Computed values

At the r2SCAN+U shifted to the HSE06 gap level, CuMgMn$_3$O$_8$ (space group C2/m, No. 12) shows an onset of direct absorption at 1 per μm of 3.41 eV, a calculated onset above band gap of 0.35 eV, an onset of direct absorption at 10 per μm of 4.55 eV, a direct absorption at 589 nm of 0.00 per μm and an efficiency of an ideal solar cell 0.5 μm thick by direct absorption of 1.4 %.

According to r2SCAN+rVV10, AgIn$_5$S$_8$ (space group P$\bar{4}$2m, No. 111) has a field gradient Vzz (Ag) of -1.37 ×10²¹ V/m² and a field gradient's asymmetry (Ag) of 0.00.